DFT results

monoclinic RbTaO3 | DFT (r2SCAN) | theoretical density: 6.26 g/cm3 | atomisation energy per atom: 6.27 eV/atom
(SF6)7(PF6) [Im-3m] | rev-vdW-DF2 | theoretical density: 2.40 g/cm3 | formation energy ΔEcp relative to the most competing phases: 18 meV atom⁻¹ | N(EF): 0.33 per eV per atom
Ga2Se3 [C2/c] | DFT (r2SCAN) | theoretical density: 4.77 g/cm3 | formation energy ΔEcp relative to the most competing phases: 53 meV atom⁻¹ | atomisation energy per atom: 3.30 eV/atom; vs measured: Ga2Se3 (phase not stated): cohesive energy 3.37 eV per atom (heats of formation)
Ba8La15SbO32 [R-3m] | hybrid DFT (HSE06) | theoretical density: 5.57 g/cm3 | formation energy ΔEcp relative to the most competing phases: 43 meV atom⁻¹
ScMoB2 [Amm2] | DFT (r2SCAN) | theoretical density: 5.91 g/cm3 | formation energy ΔEcp relative to the most competing phases: 53 meV atom⁻¹ | atomisation energy per atom: 6.13 eV/atom | N(EF): 0.35 per eV per atom
UHfN2 [R-3m] | DFT (r2SCAN) | theoretical density: 14.11 g/cm3 | formation energy ΔEcp relative to the most competing phases: -43 meV atom⁻¹ | atomisation energy per atom: 7.14 eV/atom | N(EF): 0.33 per eV per atom
Sr7AgPd24O32 [Im-3] | DFT (r2SCAN) | theoretical density: 7.93 g/cm3 | formation energy ΔEcp relative to the most competing phases: 6 meV atom⁻¹ | atomisation energy per atom: 4.40 eV/atom | N(EF): 0.18 per eV per atom
TiGe8As7Te20 [P1] | r2SCAN+rVV10 | theoretical density: 6.21 g/cm3 | formation energy ΔEcp relative to the most competing phases: 42 meV atom⁻¹ | atomisation energy per atom: 3.09 eV/atom
Mg31AuC48 [Cm] | DFT (r2SCAN) | theoretical density: 2.90 g/cm3 | formation energy ΔEcp relative to the most competing phases: 177 meV atom⁻¹ | atomisation energy per atom: 5.12 eV/atom
CrTiNbO6 [P42nm] | r2SCAN+U+rVV10 | theoretical density: 5.00 g/cm3 | formation energy ΔEcp relative to the most competing phases: 6 meV atom⁻¹
Ga2MoO6 [P42/mnm] | r2SCAN+rVV10 | theoretical density: 5.97 g/cm3 | formation energy ΔEcp relative to the most competing phases: 53 meV atom⁻¹ | atomisation energy per atom: 5.31 eV/atom
Mn5Ge3 [P63/mcm] | DFT (r2SCAN) | theoretical density: 7.30 g/cm3 | formation energy ΔEcp relative to the most competing phases: -32 meV atom⁻¹ | atomisation energy per atom: 3.67 eV/atom | N(EF): 0.41 per eV per atom